{"formula": "anticotunnite sodium sulphide", "xc": "r²SCAN", "magnetic moment [μ_B/atom]": 0.00}
{"formula": "Li2Y14IrO14I18Cl", "sg": "P-1", "xc": "r²SCAN", "magnetic moment [μ_B/atom]": 0.00}
{"formula": "CdBeTe2", "sg": "Pmc21", "xc": "r2SCAN+rVV10", "magnetic moment [μ_B/atom]": 0.00}
{"formula": "Zn₃Cu₂Th", "sg": "#191", "xc": "r²SCAN", "magnetic moment [μ_B/atom]": 0.00}
{"formula": "GaAl5Sb4As2", "sg": "P-4m2", "xc": "r2SCAN+rVV10", "magnetic moment [μ_B/atom]": 0.00}
{"formula": "CaCoC2", "sg": "Amm2", "xc": "r²SCAN", "magnetic moment [μ_B/atom]": 0.00}
{"formula": "Ce₃SbN", "sg": "#194", "xc": "r²SCAN", "magnetic moment [μ_B/atom]": 0.00}
{"formula": "Ni₂Sr₆AsCl₅", "sg": "#139", "xc": "r2SCAN+rVV10", "magnetic moment [μ_B/atom]": 0.00}
{"formula": "TaThN₃", "sg": "#221", "xc": "HSE", "magnetic moment [μ_B/atom]": 0.00}
{"formula": "Sc₁₆PdSr₇Se₃₂", "sg": "#2", "xc": "HSEsol", "magnetic moment [μ_B/atom]": 0.00}
{"formula": "YScCoRuGa2", "sg": "Pmc21", "xc": "r²SCAN", "magnetic moment [μ_B/atom]": 0.00}
{"formula": "PbAc2Sc2S7", "sg": "Cmc21", "xc": "r2SCAN+rVV10", "magnetic moment [μ_B/atom]": 0.00}
{"formula": "Sn₂InIr₆B₃", "sg": "#51", "xc": "r²SCAN", "magnetic moment [μ_B/atom]": 0.00}
{"formula": "CdCa₃O₄", "sg": "#139", "xc": "HSE", "magnetic moment [μ_B/atom]": 0.00}
{"formula": "perovskite RhScO₃", "xc": "r²SCAN", "magnetic moment [μ_B/atom]": 0.00}
{"formula": "Li₄KCsSe₂S", "sg": "#12", "xc": "HSE", "magnetic moment [μ_B/atom]": 0.00}
{"formula": "zinc phosphorus trisulfide (Zn₂P₂S₆)", "sg": "#12", "xc": "r2SCAN+rVV10", "magnetic moment [μ_B/atom]": 0.00}
{"formula": "Zr4CN3", "sg": "P63/mmc", "xc": "r²SCAN", "magnetic moment [μ_B/atom]": 0.00}
{"formula": "PbAl₇Ga₈As₁₆", "sg": "#42", "xc": "r²SCAN", "magnetic moment [μ_B/atom]": 0.00}
{"formula": "Cd₃SF₄", "sg": "#166", "xc": "r2SCAN+rVV10", "magnetic moment [μ_B/atom]": 0.00}
{"formula": "ordered Rb₀.₅Na₀.₅CuO₂", "sg": "#62", "xc": "r²SCAN", "magnetic moment [μ_B/atom]": 0.00}
{"formula": "zinc diphosphide (ZnP₂)", "sg": "#14", "xc": "r²SCAN", "magnetic moment [μ_B/atom]": 0.00}
{"formula": "Mo₃NbAl₈N₁₆H₈", "sg": "#25", "xc": "r²SCAN", "magnetic moment [μ_B/atom]": 0.00}
{"formula": "Ga₂Mg₆O₉", "sg": "#162", "xc": "HSE", "magnetic moment [μ_B/atom]": 0.00}
{"formula": "CdZn2Te3", "sg": "Cc", "xc": "r2SCAN+rVV10", "magnetic moment [μ_B/atom]": 0.00}
{"formula": "FeCuSr₄Ge₂O₁₂", "sg": "#123", "xc": "r²SCAN", "remark": "the magnetic order is undecided", "magnetic moment [μ_B/atom]": 0.00}
{"formula": "Zr₂N₂Po", "sg": "#11", "xc": "r²SCAN", "magnetic moment [μ_B/atom]": 0.00}
{"formula": "Mo₃₅TaN₁₉", "sg": "#8", "xc": "r²SCAN", "magnetic moment [μ_B/atom]": 0.00}
{"formula": "ordered ZnZr₀.₅Ti₀.₅N₂", "sg": "#1", "xc": "HSEsol", "magnetic moment [μ_B/atom]": 0.00}
{"formula": "W₈Ca₇RaO₃₂", "sg": "#5", "xc": "r2SCANh", "magnetic moment [μ_B/atom]": 0.00}
{"formula": "Na3NbO4", "sg": "P4122", "xc": "r²SCAN", "magnetic moment [μ_B/atom]": 0.00}
{"formula": "Ta₆HfCu₃O₁₉", "sg": "#176", "xc": "r²SCAN", "remark": "the magnetic order is undecided", "magnetic moment [μ_B/atom]": 0.03}